Simulation summary

Task: estimate the ωB97M-V/SMD//B3LYP-D4 result for the breaking of the Ti-O bond by aqueous F⁻ in titanium silicate modeled as the cluster Ti(OSiH3)2(OH)-OSiH3 (explicit solvation by 3 further H2O, 1 mol dm⁻³ etchant, mechanism in which the metal first coordinates the new ligand) (remark: this method missed its lab check; the vibrations don't confirm a saddle; includes the metal's uptake of water; the metal may hold too few waters; forms with a further bridge, which can be much lower, were left out).
Answer: electronic energy ΔE of the third TS (rupture of the Ti–O bond) measured from the isolated reactants -71.2 kJ/mol